defect-free fcc Cu, pulled normal to (1̄1̄5) at 0 K with the lateral lattice held and no shear, in its smallest cell, which allows no slip by DFT-r2SCAN -> mean lateral stress (at the highest normal stress, tension positive) 16.4 GPa
the Σ11 (113)[1-10] symmetric tilt grain boundary in fcc Ir, pulled along its normal at 0 K with the lateral lattice held, 22-site bicrystal 2.7 Å across at its narrowest with boundaries 13 Å apart, 450 eV cutoff by DFT-r2SCAN (remark: less sure, as a step didn't converge; a rearranged structure's, as it gave way in part first, so it may depend much on the loading steps) -> mean lateral stress (at the highest normal stress, tension positive) 19.0 GPa, shear stress on the boundary plane (at the highest normal stress) 0.0 GPa